oxidative attack of aqueous HO$_{2}$⁻ on the Ge–Sn bond of the GeF$_{3}$–SnH$_{3}$ cluster model of GeSn, 3 further explicit waters, etchant at 1 mol/L | LC-ωPBE-D3(BJ)/SMD//B3LYP-D4 (remark: this method missed its lab check) | G(reactant complex) − G(separated reactants) at 25 °C 61.8 kJ mol⁻¹ | Gibbs free energy change from the separated reactants to the product complex at 25 °C -417.8 kJ mol⁻¹
aqueous cleavage of the Si-O bond of Si(CH3)3-OSi(OH)3 (a cluster model of a silylated oxide or low-k film) by water (helped by NH4⁺), with 3 extra water molecules treated explicitly, 1 mol L⁻¹ etchant, direct pathway involving no adduct | PBE0-D3(BJ)/SMD//B3LYP-D4 (remark: this method missed its lab check) | G(reactant complex) − G(separated reactants) at 25 °C 15.5 kJ mol⁻¹ | Gibbs free energy of the transition state (Si–O formation, Si–O cleavage and 2 H transfers) relative to the separated reactants at 25 °C 129.7 kJ mol⁻¹ | Gibbs free energy change from the separated reactants to the product complex at 25 °C 28.1 kJ mol⁻¹
splitting of the B–O bond of BF$_{2}$-OSi(OH)$_{3}$ (a molecular model of borosilicate glass) on reaction with H$_{3}$PO$_{4}$ in water, with 3 extra explicit water molecules and 1 M etchant, via an associative route | ωB97M-V/SMD//B3LYP-D4 (remark: this method missed its lab check) | G(reactant complex) − G(separated reactants) at 25 °C 10.9 kJ mol⁻¹ | ΔG(INT1, adduct) at 25 °C relative to separated reactants -32.9 kJ mol⁻¹ | relative free energy at 25 °C of the adduct formed as the second intermediate, with the sum of the isolated reactants set to zero -13.4 kJ mol⁻¹ | Gibbs free energy change from the separated reactants to the product complex at 25 °C -22.3 kJ mol⁻¹
splitting of Si(OH)F$_{2}$-OSiH$_{3}$ (model cluster for SiO$_{2}$) at its Si–O bond by aqueous HF with two etchant molecules taking part, 1 M pre-complexed etchant, +3 explicit H2O, associative route | PBE0-D3(BJ)/SMD//B3LYP-D4 (remark: this method missed its lab check) | G(reactant complex) − G(separated reactants) at 25 °C 25.7 kJ mol⁻¹ | G(TS1) − G(separated reactants) for Si–F formation at 25 °C 39.9 kJ mol⁻¹ | ΔG(INT1, adduct) at 25 °C relative to separated reactants 19.0 kJ mol⁻¹ | ΔG(separated reactants → TS2) at 25 °C with 2 H transfers in TS2 33.0 kJ mol⁻¹ | relative free energy at 25 °C of the adduct formed as the second intermediate, with the sum of the isolated reactants set to zero 34.4 kJ mol⁻¹ | Gibbs energy of the fourth transition state relative to the separated reactants (Si-F forms and H transfer, 25 °C) 38.9 kJ/mol
aqueous cleavage of the Si-H bond of Si-H at a corner of a ten-atom cage cut from silicon and capped with H, as on a (111) face (a cluster model of silicon) by water, pure water, 3 explicit water molecules added, via the associative pathway | LC-ωPBE-D3(BJ)/SMD//B3LYP-D4 (remark: this method missed its lab check) | G(reactant complex) − G(separated reactants) at 25 °C 17.0 kJ mol⁻¹ | G(adduct intermediate) − G(separated reactants) at 25 °C 126.2 kJ mol⁻¹ | ΔG(TS2) vs. separated reactants (Si-H breaks, 2 H transfers, 25 °C) 152.5 kJ mol⁻¹ | Gibbs free energy change from the separated reactants to the product complex at 25 °C -20.4 kJ mol⁻¹
aqueous oxidation of the Si-Si bond of Si(OH)-Si under the dimer of a nine-atom cage cut from Si(100) and capped with H (a cluster model of silicon) by peracetic acid, explicit solvation by 3 extra waters, 1 molar etchant, oxidation in more than one elementary step | r2SCAN-D4/SMD//B3LYP-D4 (remark: this method missed its lab check) | G(reactant complex) − G(separated reactants) at 25 °C 13.8 kJ mol⁻¹ | ΔG$_{TS1}$ vs. isolated reactants (Si–O bond making plus 2 H transfers, T = 25 °C) 60.3 kJ mol⁻¹ | G(adduct intermediate) − G(separated reactants) at 25 °C 52.6 kJ mol⁻¹ | relative free energy ΔG of transition state 2 (Si–O formation with rupture of Si–Si and O–O) at 25 °C with the separated reactants taken as zero 46.9 kJ mol⁻¹ | Gibbs free energy change from the separated reactants to the product complex at 25 °C -484.9 kJ mol⁻¹
the aqueous oxidation of the Si-Si bond of Si(SiH3)2(OH)-SiH3 (a cluster model of silicon) by HO2⁻, 3 further explicit waters, etchant at 1 mol/L, multistep oxidation | DLPNO-CCSD(T)/CBS//B3LYP-D4 plus ωB97M-V/SMD solvation (remark: this method missed its lab check) | G(reactant complex) − G(separated reactants) at 25 °C -15.7 kJ mol⁻¹ | G(TS1) − G(separated reactants) for Si–O formation at 25 °C 21.6 kJ mol⁻¹ | G(adduct intermediate) − G(separated reactants) at 25 °C 6.5 kJ mol⁻¹ | second transition-state free energy at 25 °C for silicon–oxygen bond formation with hydrogen transfer and cleavage of the Si–Si and O–O bonds, referenced to infinitely separated reactants 11.3 kJ mol⁻¹ | Gibbs free energy change from the separated reactants to the product complex at 25 °C -540.6 kJ mol⁻¹
aqueous cleavage of the Si-H bond of Si(OH)-H on an edge of a ten-atom cage cut from silicon and capped with H, as on a (100) face (a cluster model of silicon) by HF2⁻, with 3 extra explicit water molecules and 1 M etchant, via an associative route | PBE0-D3(BJ)/SMD//B3LYP-D4 (remark: this method missed its lab check) | G(reactant complex) − G(separated reactants) at 25 °C 16.2 kJ mol⁻¹ | ΔG$_{TS1}$ vs. isolated reactants (Si–F bond making plus 2 H transfers, T = 25 °C) 58.2 kJ mol⁻¹ | G(adduct intermediate) − G(separated reactants) at 25 °C 46.5 kJ mol⁻¹ | ΔG(TS2) vs. separated reactants (Si-H breaks, 2 H transfers, 25 °C) 74.4 kJ mol⁻¹ | Gibbs free energy change from the separated reactants to the product complex at 25 °C -56.1 kJ mol⁻¹
cleavage of the Si–N bond by aqueous OH⁻ in the Si(OH)$_{3}$-N(CH$_{3}$)$_{2}$ cluster model of SiCN, with 3 extra explicit water molecules and 1 M etchant, via an associative route | ωB97M-V/SMD//B3LYP-D4 (remark: this method missed its lab check) | G(reactant complex) − G(separated reactants) at 25 °C -7.4 kJ mol⁻¹ | ΔG$_{TS1}$ vs. isolated reactants (Si–O bond making plus 2 H transfers, T = 25 °C) 40.9 kJ mol⁻¹ | G(adduct intermediate) − G(separated reactants) at 25 °C -20.6 kJ mol⁻¹ | ΔG$_{TS2}$ relative to the free reactants (Si-N breaking, T = 25 °C) -19.0 kJ mol⁻¹ | Gibbs free energy change from the separated reactants to the product complex at 25 °C -58.5 kJ mol⁻¹
aqueous cleavage of the Si-O bond of Si(OH)2-O in the ring Si(OH)2O(SiH2O) (a cluster model of strained SiO2) by HF with H3O⁺, 1 M pre-complexed etchant, +3 explicit H2O, associative route | DLPNO-CCSD(T)/CBS//B3LYP-D4 plus ωB97M-V/SMD solvation (remark: this method missed its lab check) | G(reactant complex) − G(separated reactants) at 25 °C 29.0 kJ mol⁻¹ | ΔG$_{TS1}$ vs. isolated reactants (Si–F bond making plus 2 H transfers, T = 25 °C) 42.4 kJ mol⁻¹ | G(adduct intermediate) − G(separated reactants) at 25 °C -10.4 kJ mol⁻¹ | Gibbs free energy change from the separated reactants to the product complex at 25 °C -103.0 kJ mol⁻¹
Si–Ge bond cleavage in SiH(GeH$_{3}$)F-GeH$_{3}$ (a cluster model of SiGe) by F⁻ in aqueous solution, with 3 extra explicit water molecules and 1 M etchant, via an associative route | LC-ωPBE-D3(BJ)/SMD//B3LYP-D4 (remark: this method missed its lab check) | G(reactant complex) − G(separated reactants) at 25 °C 34.0 kJ mol⁻¹ | ΔG(INT1, adduct) at 25 °C relative to separated reactants 9.9 kJ mol⁻¹ | ΔG$_{TS2}$ relative to the free reactants (Si-Ge breaking, T = 25 °C) 64.4 kJ mol⁻¹ | Gibbs free energy of the second intermediate (bond cleaved, new group on the central atom) relative to the separated reactants at 25 °C 59.5 kJ mol⁻¹ | Gibbs free energy change ΔG from the free reactants to the 3rd intermediate (bond broken, central atom bearing a new group) at 25 °C 60.7 kJ mol⁻¹ | relative Gibbs energy of TS4 (hydrogen transfer, 25 °C, separated reactants taken as zero) 55.1 kJ mol⁻¹
the aqueous oxidation of the Si-Si bond of Si(OH)3-SiH2BH3⁻ (a cluster model of boron-doped silicon) by H2O2, 3 further explicit waters, etchant at 1 mol/L, multistep oxidation | PBE0-D3(BJ)/SMD//B3LYP-D4 (remark: this method missed its lab check) | G(reactant complex) − G(separated reactants) at 25 °C 13.2 kJ mol⁻¹ | ΔG$_{TS1}$ vs. isolated reactants (Si–O bond making plus 2 H transfers, T = 25 °C) 89.5 kJ mol⁻¹ | G(adduct intermediate) − G(separated reactants) at 25 °C 90.5 kJ mol⁻¹ | free energy of the second transition state (formation of the Si-O bond, cleavage of the Si-Si and O-O bonds and 2 hydrogen transfers) with respect to the isolated reactants at 25 °C 108.9 kJ mol⁻¹ | Gibbs free energy change from the separated reactants to the product complex at 25 °C -514.5 kJ mol⁻¹